DFT results

compound, space group, method, elastic Debye temperature [K]
RbIrSe2, R3m, DFT-PBEsol, 240.6
CaAlAsO, P63mc, DFT-PBEsol, 434.2